Calculated properties

Within r2SCAN-D4//PBE0-D3(BJ), the gas-phase reaction Ge(nPr)4 → GeH(nPr)3 + propene (remark: not checked against measurements) is found to have a reaction enthalpy change, ΔH_rxn (298 K) of 106.9 kJ mol⁻¹.
Within HSE06 on r2SCAN geometries, an O atom (bonded to 1 In and 3 Zn; 2.63 Å from the defect) at an O vacancy holding two H (charge 0; as two H on metals; the missing O was bonded to 3 In and 1 Zn; nearest metals In at 2.1 Å, Zn at 2.1 Å, In at 2.2 Å, In at 2.6 Å and Zn at 2.9 Å) in amorphous In-Zn oxide (In:Zn = 1:3) (remark: such values missed their lab check; a learned potential made the glass) is found to have a C_Q(¹⁷O) of 2.61 MHz.
Substitutional chromium on the silicon site in beta-silicon nitride (net spin 2 μB at charge 0 and 3 μB at charge -1) was studied in HISS (remark: such values missed their lab check), where its vertical emission energy for radiative capture of an electron by the defect in charge state 0 equals 2.98 eV, its vertical photoionization energy for electron emission from charge state -1 equals 4.91 eV, its vertical emission energy for radiative hole capture at charge state -1 equals 1.71 eV and its Franck-Condon photoionization energy for hole release from charge 0 equals 3.65 eV.
Within DD-r2SCAN, substitutional lanthanum on the hafnium site in monoclinic hafnium dioxide (net spin 1 μB at charge 0 and 0 μB at charge -1) (remark: such values missed their lab check) is found to have a vertical emission energy for radiative capture of an electron by the defect in charge state 0 of 3.74 eV.
a single Cu adatom on bare cubic TaN(100), distorted was studied in rev-vdW-DF2 (remark: the same calculation in r2SCAN+rVV10 missed its lab check on barriers; the saddle is unconfirmed; a soft, vacancy-free slab, unlike the real crystal), where its E_a for hopping along the fast-diffusion direction equals 0.086 eV.
A Ga atom (bonded to 4 O at 1.81 to 1.93 Å; 3.2 Å from the defect's centre; 3.6 Å into the amorphous InGaZnO4 from the interface) at an O vacancy (charge +2; 1.3 Å into the amorphous InGaZnO4 from the interface) in a stack of a-SiO2-coated a-InGaZnO4 was studied in HSE06 ΔSCF (remark: atoms' shifts narrowly missed their lab check; one small model of the interface; includes a wider rearrangement of the stack; atoms move off their sites), where its ΔBE(Ga 2p) vs. the interior mean of defect-free amorphous InGaZnO4 equals 0.42 eV.
Ga-substituted polar orthorhombic ZrO2 with Ga on 6.25% of cation sites and 1.56% of the O sites vacant to compensate it ((001) film at -3% biaxial strain, one quasi-random Zr30Ga2O63 cell, single domain, axis 1 the long one and 3 along the polarization as counted from fluorite) was studied in r2SCAN+rVV10 (remark: not checked against measurements; functionals disagree widely), where its e33 equals -0.07 C m⁻².
the gas-phase ion-pair formation e⁻ + GeH2(thf) → GeH(thf)⁺ + H⁻ + e⁻ (thf: tetrahydrofuran) was studied in CCSD(T)//ωB97X-D3(BJ) (remark: not checked against measurements), where its thermodynamic energy threshold E_thr at 0 K equals 8.13 eV.